Simulation summary

The point defect Co_Ru (next to 2 Mo, 5 Ru, 2 Ta and 4 W) in Ru₅MoW₂Ta₂ in P2/m, no. 10 (1 in 15) was studied in DFT (PBEsol), where its density of states within about 0.4 eV of the Fermi energy equals 0.642 states/eV per atom. Within DFT (r2SCAN), a (112̄0)-oriented ordered ScTe₀.₅S₀.₅ surface in P6₃/mmc, no. 194 (3.8 Å film) is found to have a surface energy of 0.68 J/m^2. Within DFT (r2SCAN), Co₂FeNb₃Ti₆ in Cmmm, no. 65 (remark: doubtful) is found to have an isotropic shear modulus μ (Hill approximation) of 51.21 GPa, a Hill Young's modulus EH of 137.7 GPa, a maximum zone-centre vibrational frequency of the computational cell of 276.5 cm⁻¹, a ΔH_mix relative to Ti₂NbCo (P4/mmm) and Ti₂NbFe (P4/mmm) of -41.79 meV/atom, a Poisson's ratio (Voigt–Reuss–Hill average) of 0.344 and an isotropic aggregate VP of 5.701 km/s. Within DFT (PBEsol), a (112̄0)-oriented ordered Hf₀.₅Zr₀.₅N surface in P6̄m2, no. 187 (7.9 Å film) is found to have an E_vac − EF of 3.89 eV. Within hybrid DFT (HSE06), Si₄CSnGe₂ in Cm, no. 8 is found to have a cell volume per atom of 19.5 A^3/atom. Al₂AuCuSe₄ in I4̄, no. 82 was studied in DFT (PBEsol) (remark: doubtful: the cell and its end members may not have kept one structure), where its ΔH_mix relative to CuAlSe₂ (I4̄2d) and AuAlSe₂ (I4̄2d) equals 1.039 meV/atom. Cu₄NiCo₇ in P3m1, no. 156 was studied in DFT (r2SCAN) (remark: doubtful), where its spin polarization near EF equals -56.17 %. Within DFT (LDA), a (112̄0)-oriented BeNaP surface in P6̄m2, no. 187 (14.6 Å film) is found to have an electron affinity (EA) of 3.66 eV. Within LDA (VWN), a (100)-oriented SnAg₅ surface in Cmmm, no. 65 (4.2 Å film) is found to have a calculated band gap Eg of 0.00 eV. The (001) surface of PtSi2 in Pnnm (12.5 Å film) was studied in TM, where its E_vac − EF equals 4.77 eV. Within rMS-RPBEl, a (112̄0)-oriented InBP₂ surface in P3m1, no. 156 (9.0 Å film) (remark: doubtful: it includes the strain energy of another functional's geometry) is found to have a surface energy of -0.32 J/m^2. Within hybrid DFT (HSE06), BiAgSF₂ in Cmcm, no. 63 is found to have a heat of formation of -1.38 eV atom⁻¹. La4Ni4Ge2AsP in Imm2 was studied in SevenNet-0 (machine-learned potential), where its bulk modulus B0 equals 95 GPa. Within PBEsol+SOC, the point defect Mo_Ag (3-fold site) in Ag₄TeO₄S in P2₁3, no. 198 (1 in 16) (remark: doubtful: the moment doesn't fit the electron count, so bands are partly filled on this k-mesh) is found to have a total spin moment ms of the cell of 4.741 μB, a maximum site-projected spin moment of 3.244 μB and a highest atom-resolved orbital moment mL in absolute value of 0.033 μB. AuMnLa₂N in P4/mmm, no. 123 was studied in DFT (r2SCAN), where its lattice constant a equals 5.263 angstrom and its c-axis lattice parameter equals 3.913 angstrom. Within WC, the point defect Ag_Hg (site 1 of 2) in AlHg₂LiSe₄ in I4̄, no. 82 (1 in 10) (remark: doubtful) is found to have a total spin moment ms of the cell of 0.001 μB and a maximum site-projected spin moment of 0.000 μB.